First-principles data

Ba6CeO8 (space group Fm-3m, No. 225) by HSE06 -> computed direct band gap 4.22 eV
As3S4Y8 (space group C2/m, No. 12) by r²SCAN -> unscreened plasma frequency ω_p from the r²SCAN functional 2.83 eV, ρ(300 K) for 8 nm × 8 nm wire from r2SCAN 72.8 μΩ·cm, r2SCAN electron-phonon resistivity at 77 K in the Ziman approximation 6.63 μΩ·cm, Drude mean free time of electrons at 300 K from the r2SCAN functional 13.5 fs, phonon-limited temperature coefficient of resistivity α (r2SCAN, 300 K) 0.367 % per K, ratio of the largest to the smallest principal resistivity calculated with r2SCAN 1.08